* ordered Ti2CGe0.5Sn0.5 (11-20) (space group P-6m2), 7.8 Å film: DFT-PBEsol surface energy 2.38 J/m²
* Rb2TcBr2I4 (001) (space group C2/m), 18.9 Å film: DFT-HSE06 (remark: doubtful: it includes the strain energy of another functional's geometry) surface energy 0.05 J/m²
* Ba2SnBi2 (space group P4/mbm), (100) surface, 12.6 Å film: DFT-PBEsol (remark: doubtful: the reference from which the result counts may be unsound) surface energy 0.46 J/m²
* MgHfZn2 (110) (space group Fm-3m), 4.6 Å film: r2SCAN+SOC surface energy 1.22 J/m²